formula & symmetry & case & theory & remark & result \\
\hline
Pb$_2$AlTaO$_6$ & Pmm2 & - & DFT (PBEsol) & without LO-TO splitting & highest phonon wavenumber at q = 0 (without LO–TO splitting) 731 cm-1 \\
KRbAg$_2$ZrTe$_4$ & P2 & - & DFT (PBEsol) & doubtful & low-frequency dielectric constant 10.9 \\
GaBrI$_2$ & C2/m & - & PET-OMAD-S+D3(BJ) (machine-learned potential) & without LO-TO splitting & highest phonon wavenumber at q = 0 (without LO–TO splitting) 272 cm-1 \\
NiAs-type baria & - & (10-10) plane strained biaxially by +1% & r2SCAN meta-GGA & - & energy difference ΔE with respect to the unstrained lattice 1.472 meV/atom; average in-plane stress (tensile positive) 1.319 GPa \\
AgPS & Pnma & pressurized to 4.5 GPa & HISS & - & theoretical energy band gap 1.21 eV \\
La$_2$MnCoSi$_6$ & Amm2 & (001) plane strained biaxially by -0.75% & DFT (PBEsol) & - & mean density of states in a window of roughly ±0.2 eV centred on E$_F$ 0.429 states/eV per atom; energy difference ΔE with respect to the unstrained lattice 1.292 meV/atom; average in-plane stress (tensile positive) -1.667 GPa \\
IrAgCu2Al4 & P3m1 & - & r2SCAN meta-GGA & - & a 4.197 Å; unit-cell edge length c 7.846 Å; crystallographic density D$_x$ 7.425 g/cm³; mean nearest-neighbour (NN) spacing 2.526 Å \\
CaRhP & P6$_3$/mmc & - & DFT (PBEsol) & - & formation energy from the elements -0.98 eV atom⁻¹ \\
Au$_6$InSn & P-6m2 & - & MACE-MPA-0 (machine-learned potential) & - & elastic stiffness coefficient c$_{44}$ 7.33 GPa; Poisson's ratio (Hill) 0.452; v$_L$ (polycrystal) 2.660 km/s; speed of sound (shear waves, polycrystal) 0.787 km/s; Debye temperature Θ$_D$ from the average sound velocity 99.36 K \\
LiHg2GaTe4 & I-42m & - & HSE06 hybrid DFT & - & theoretical energy band gap 1.21 eV \\
TaCo2Al & Fm-3m & -0.75% biaxial strain in the (001) plane & r2SCAN+rVV10 & - & atomic volume 12.8 Å³/atom \\
Ag$_4$Al & C2/m & - & DFT-LDA & - & atomic volume 15.8 Å³/atom \\